Computed values

BaH2P2O6·2H2O in C222_1, orthorhombic | r²SCAN | electrons per atom (filled shells, O 2p): 5.0 | band centre from the valence band top (filled shells, O 2p): -3.27 eV
CaFeAs2O7 in P2_1/c, monoclinic | r2SCAN+U | electrons per atom (filled shells, Fe 3d): 6.2 | band centre from the valence band top (filled shells, Fe 3d): -3.18 eV | electrons per atom (filled shells, As 4s): 0.5 | band centre from the valence band top (filled shells, As 4s): -10.40 eV | electrons per atom (filled shells, As 4p): 1.2 | band centre from the valence band top (filled shells, As 4p): -6.49 eV
AcRhPO in P4/nmm, tetragonal | r²SCAN | electrons per atom (filled shells, P 3p): 3.5 | band centre from the Fermi level (filled shells, P 3p): -4.50 eV | electrons per atom (filled shells, O 2p): 4.6 | band centre from the Fermi level (filled shells, O 2p): -3.96 eV
SrCl2·2H2O in C2/c, monoclinic | r2SCAN+rVV10 | electrons per atom (filled shells, O 2p): 5.0 | band centre from the valence band top (filled shells, O 2p): -4.06 eV | electrons per atom (filled shells, H 1s): 0.4 | band centre from the valence band top (filled shells, H 1s): -6.73 eV | electrons per atom (filled shells, Cl 3p): 5.7 | band centre from the valence band top (filled shells, Cl 3p): -0.92 eV
KAgSn2Cl6 in P1, triclinic | r2SCAN+rVV10 | electrons per atom (filled shells, Sn 5p): 1.5 | electrons per atom (filled shells, Cl 3p): 5.5 | band centre from the valence band top (filled shells, Cl 3p): -2.67 eV
SrMnAl9 in P6_3/mmc, hexagonal | r²SCAN | electrons per atom (filled shells, Mn 3d): 6.2 | band centre from the Fermi level (filled shells, Mn 3d): -1.88 eV | electrons per atom (filled shells, Al 3p): 2.2 | band centre from the Fermi level (filled shells, Al 3p): -3.59 eV
Sn2OF2 in P4_2/nmc, tetragonal | r²SCAN | electrons per atom (filled shells, F 2p): 5.6 | band centre from the valence band top (filled shells, F 2p): -4.95 eV
ZnAl2Se3S in P1, triclinic | r²SCAN | electrons per atom (filled shells, Zn 3d): 10 | band centre from the valence band top (filled shells, Zn 3d): -6.15 eV | electrons per atom (filled shells, Al 3p): 1.6 | electrons per atom (filled shells, Se 4p): 4.7 | band centre from the valence band top (filled shells, Se 4p): -2.06 eV | electrons per atom (filled shells, S 3p): 4.9